Calculated properties

formula & case & theory & remark & result \\
\hline
sublimation Hf2(hmds)2(NMe2)4Cl2(s) → Hf2(hmds)2(NMe2)4Cl2(g) & molecular crystal, SG C2/c, 2 f.u./primitive cell & r2SCAN+rVV10//rev-vdW-DF2 & the same calculation in rev-vdW-DF2 missed its lab check on differences between like compounds & vibrationless sublimation energy Δ$_{sub}$E at 0 K 172.3 kJ mol⁻¹; enthalpy of sublimation at 298 K, estimated as the static sublimation energy minus 2RT 167.3 kJ mol⁻¹ \\
[Ni(NH$_{3}$)$_{4}$(H$_{2}$O)$_{2}$]^2+ + NH$_{3}$ <=> [Ni(NH$_{3}$)$_{5}$(H$_{2}$O)]^2+ + H$_{2}$O (aqueous) & - & r2SCAN-D4/SMD//B3LYP-D4 with no outer waters & the same calculation in ωB97M-V/SMD missed its lab check; the method's mean absolute error on like measurements is 8.8 log units & log10 of the complex formation constant at 25 °C 3.5 \\
rock salt-type GaN:Yb (4.17% of cations) & 0 GPa, Ga$_{46}$Yb$_{2}$N$_{48}$ quasirandom supercell, single configuration & r2SCAN+rVV10 & not checked against measurements & lattice parameter a 4.240 Å \\
O–Si bond scission in adsorbed SiO on Mo(110) with an O precoverage of 10.7 × 10^14 cm⁻² & slab area 1.12 × 10⁻¹⁴ cm² per cell & harmonic transition-state theory on RPBE//rev-vdW-DF2 & the layer has a lower arrangement that the search missed; the saddle has no imaginary mode on a rigid slab; the layer rearranges into a higher form than its reference, and a lower one may exist & base-10 logarithm of the forward reaction rate constant in s⁻¹ at 200 °C 4.0; base-10 logarithm of the forward reaction rate constant in s⁻¹ at 300 °C 5.5; base-10 logarithm of the forward reaction rate constant in s⁻¹ at 400 °C 6.6; log₁₀(k_−1/s⁻¹), reverse step, per site with θ = 1 for each reacting adsorbate, T = 300 °C 2.6 \\
Ta_Mo with adjacent adsorbed H in monolayer 2H-MoS$_{2}$ without substrate & - & dielectric-dependent range-separated hybrid r2SCAN & the same atoms are lower as another defect; such values missed their lab check & (1+/0) CTL above the VBM 0.10 eV; (1+/0) CTL below the CBM 2.65 eV; defect level ε(+1/0) with respect to the vacuum level -6.56 eV; (0/1−) CTL above the VBM 2.47 eV; (0/1−) CTL below the CBM 0.28 eV; defect level ε(0/-1) with respect to the vacuum level -4.19 eV \\
InGaZnO$_{4}$ (amorphous, low density, 5.53 g/cm³) & O atom (bonded to 1 In and 2 Ga; 2.98 Å from the defect) at an O vacancy holding one H (charge +1; as H on metal; the missing O was bonded to 1 Ga and 2 Zn; nearest metals Ga at 1.7 Å, Zn at 2.0 Å, Ga at 3.0 Å, Zn at 3.1 Å and Ga at 3.7 Å) & r²SCAN & not checked against measurements; a learned potential made the glass; without the cell's charged background, about 0.2 eV higher per unit of positive charge; with the core hole its sign may differ & O 1s binding energy shift in the initial-state approximation, relative to the O mean in the pristine film -0.04 eV; initial-state ΔBE(O 1s) vs. the same atom without the defect 0.10 eV \\
isolated neutral Cl–Pb atom pair & CM-frame energies, classical scattering off the repulsive wall of the lowest electronic state found & scalar-relativistic MP2 & not checked against measurements & MTCS at 100 eV 4.67 Å²; MTCS at 300 eV 2.85 Å²; MTCS at 1000 eV 1.53 Å² \\
amorphous In-Ga-Zn oxide (In:Ga:Zn = 5:1:6) & Zn atom (bonded to 3 O at 1.88 to 1.93 Å), defect-free, quenched sample 1 & HSE06 on r2SCAN geometries & such values missed their lab check; a learned potential made the glass & nuclear quadrupole coupling constant C_Q of ⁶⁷Zn 51.5 MHz \\
second transition state in the aqueous cleavage of the Si-N bond of Si(OH)3-NHSiH3 (a cluster model of silicon nitride) by H2O2 (keeping its O-O bond) & 3 further explicit waters, etchant at 1 mol/L, associative path; at this point: H transfer & B3LYP-D4/C-PCM & - & Si–N_LG distance (LG: leaving group) 1.810 Å; imaginary frequency (absolute value) 699 cm^-1 \\
an O vacancy holding two H in amorphous In-Zn oxide (In:Zn = 2:1) & 8 sampled sites that can trap electrons, Fermi level at the conduction band minimum & r²SCAN & a learned potential made the glass; not checked against measurements & proportion of sites with equilibrium charge state +2 100 % \\
polar o-HfO$_{2}$ with 18.8% of the cations replaced by Sc and 4.69% of the O sites left vacant as compensation & zero stress, single Hf$_{26}$Sc$_{6}$O$_{61}$ SQS, single domain, axis 1 ∥ long axis, axis 3 ∥ P (fluorite reference) & HSE & not checked against measurements; the polar phase is strongly distorted; a more distorted form of the stress-free polar phase is lower & 31 component of the piezoelectric stress tensor e 0.04 C/m2; 32 component of the piezoelectric stress tensor e -0.86 C/m2; 15 component of the piezoelectric stress tensor e 0.01 C/m2; 24 component of the piezoelectric stress tensor e 0.75 C/m2 \\
zinc-blende ZnSe & Al at an interstitial site & r2SCAN with HSE06 band edges + a hydrogenic model with r2SCAN's band mass & a lower state may be missing; the host's gap may be too narrow; the guest may have taken a host atom's site & (1+/0) CTL above the VBM 2.40 eV; (1+/0) CTL below the CBM 0.02 eV \\